crystal & space group & system & method & remark & result \\
\hline
Rh$_2$CaBaGe$_2$ & P4mm & - & DFT (PBEsol) & without LO-TO splitting & top zone-centre optical mode 252 cm⁻¹ \\
BiMgSrH & P4/nmm & - & vdW-DF3-opt1 & - & ΔE$_f$ -0.68 eV/atom \\
Cu$_2$AlIr & P4mm & - & HSE06 hybrid DFT & - & min. optical phonon freq. at Γ (imag. as negative) 130.8 cm⁻¹ \\
In$_4$NiPd$_2$ & R$\bar{3}$m & - & MACE-MPA-0 (machine-learned potential) & - & ΔE$_f$ -0.26 eV/atom \\
Pt2CuAl & P4/mmm & - & r2SCAN meta-GGA & - & cell volume per atom 13.8 Å³ per atom \\
Ta$_3$HfSi$_2$ & Fmm2 & - & r2SCAN+SOC & - & cell volume per atom 16.5 Å³ per atom \\
Pd$_2$Si$_3$ & P6$_3$/mmc & - & DFT (PBEsol) & - & K$_0$ 153 GPa \\
Sn$_2$GeSSe$_5$ & P3m1 & shear strain of +1.8% between the [11$\bar{2}$0] and [1$\bar{1}$00] directions & r2SCAN+D3(BJ) & - & computed minimum vertical band gap 0.611 eV \\
HgF$_2$ & Pnma & ε_[100] = +3%, uniaxial & DFT (PBEsol) & without LO-TO splitting & top zone-centre optical mode 372 cm⁻¹ \\
Be3HgTe4 & P-43m & +3% biaxial strain in the (110) plane & DFT-LDA & doubtful & static dielectric constant ε$_0$ 11.7 \\
HfGe$_2$Si$_3$N$_8$ & R$\bar{3}$m & - & PET-OMat-S+D3(BJ) (machine-learned potential) & - & G$_{VRH}$ 170.2 GPa; VRH-averaged elastic modulus E 411.4 GPa; second-order elastic constant C$_{11}$ 497.6 GPa; second-order elastic constant C$_{12}$ 116.8 GPa; second-order elastic constant C$_{13}$ 101.7 GPa; second-order elastic constant C$_{33}$ 480.0 GPa \\
PtOsCaSi$_2$ & I$\bar{4}$m2 & - & MS1 & - & cell volume per atom 16.8 Å³ per atom \\
CdNa$_2$Te$_2$ & P3m1 & - & DFT (PBEsol) & - & cell volume per atom 29.9 Å³ per atom \\
Ag$_2$K$_6$IBr$_3$ & C2 & - & HISS & doubtful & hole effective mass m$_h$* harmonically averaged over directions 1.437 m_e \\
V$_2$Ti$_4$CN$_5$ & P3m1 & - & PET-OMAD-S (machine-learned potential) & - & cell volume per atom 9.0 Å³ per atom \\
Al$_3$CuP$_2$Se$_2$ & P$\bar{4}$m2 & biaxially strained by +2% in the (001) plane, cell otherwise fixed & r2SCAN meta-GGA & doubtful & average high-frequency dielectric constant 7.201; directionally averaged long-wavelength refractive index 2.683 \\
AlGaO2Cl2 & Pmm2 & - & LDA (VWN) & - & computed band gap 4.07 eV \\
PbGeSi$_2$O$_8$ & Immm & - & r2SCAN meta-GGA & - & ΔE$_f$ -1.99 eV/atom \\
SnGe & P$\bar{6}$m2 & - & r2SCAN meta-GGA & - & cell volume per atom 28.8 Å³ per atom \\
SnSb$_2$Te$_4$ & R$\bar{3}$m & ε$_{biax}$ = +1.2% in the (0001) plane & rVV10 & - & strain energy 1.891 meV/atom; average in-plane stress (σ$_{xx}$ + σ$_{yy}$)/2 (tensile > 0) 0.733 GPa \\
VNi & Pm-3m & - & r2SCAN meta-GGA & doubtful; without LO-TO splitting & top zone-centre optical mode 242 cm⁻¹ \\
AuNb & Cmme & - & DFT (PBEsol) & - & Poisson's ratio (Hill) 0.406; speed of sound (longitudinal, polycrystalline) 4.081 km s⁻¹; S-wave velocity of the polycrystalline material 1.621 km s⁻¹; Θ$_D$ (elastic) 212.0 K \\
Pt$_2$HfSe$_4$Te$_2$ & P$\bar{3}$m1 & - & rVV10 & - & K$_0$ 44 GPa \\
Ga$_4$HgZnAg$_2$Y$_2$ & C222 & - & r2SCAN meta-GGA & - & ΔE$_f$ -0.44 eV/atom \\
Sn$_2$PdTi$_6$ & P$\bar{6}$2m & - & DFT (PBEsol) & - & second-order elastic constant C$_{33}$ 154.7 GPa; second-order elastic constant C$_{44}$ 76.99 GPa; Poisson's ratio (Hill) 0.317; speed of sound (longitudinal, polycrystalline) 5.506 km s⁻¹; S-wave velocity of the polycrystalline material 2.849 km s⁻¹; Θ$_D$ (elastic) 365.1 K \\
V$_3$ZrC$_4$ & Pmmm & - & r2SCAN meta-GGA & - & ΔE$_f$ -0.57 eV/atom \\
TiIrRhPb & I-4m2 & - & PET-OMat-S (machine-learned potential) & - & K$_0$ 174 GPa \\
Sn$_3$HfS$_3$Se$_5$ & P3m1 & +1.5% uniaxial deformation along [11$\bar{2}$0], cell otherwise fixed & DFT-LDA & - & computed minimum vertical band gap 0.770 eV \\
BiEr$_2$Te & R$\bar{3}$m & at p = 4.5 GPa & DFT (PBEsol) & - & Fermi-surface average of v$_F$ 0.422 10⁵ m/s; near-E$_F$ spin polarization -96.44 %; largest atomic spin magnetic moment 2.494 μB \\
AlScN$_2$ & P3m1 & ε$_{biax}$ = +1% in the (11$\bar{2}$0) plane & r2SCAN meta-GGA & - & cell volume per atom 12.5 Å³ per atom \\
AuAgLa$_2$Ba$_2$Se$_2$Te$_4$ & Amm2 & - & DFT (PBEsol) & - & ΔE$_f$ -1.42 eV/atom \\
IrTa$_2$ & I4/mmm & lattice parameters set to Zr$_2$Ir values & DFT (PBEsol) & - & density of electronic states g(E) within roughly 0.2 eV on either side of the Fermi level 1.058 states/eV per atom; Fermi-surface average of v$_F$ 4.094 10⁵ m/s; polarization-averaged intraband plasma energy 5.608 eV; ħω_p,ab 5.867 eV; bare c-axis plasma frequency ω$_p$,c 5.050 eV; ⟨ρλ⟩ (orientational average) 8.050 10⁻¹⁶ Ω m² \\